According to HSE, a vacancy of F next to interstitial H in CaF2 (space group Fm-3m) (remark: the atom fills the vacancy) has a binding energy (positive if they attract) (Fermi level at the conduction band's bottom) of -0.39 eV and a binding energy (positive if they attract) (between neutral defects) of 4.27 eV.
According to r²SCAN, Hf on In's site next to Mg on Zn's site in InGaZnO4 (space group P2/m) (an ordered alloy) has a binding energy (positive if they attract) (Hf_In(+1) + Mg_Zn(0) → Hf_In–Mg_Zn(+1)) of 0.06 eV.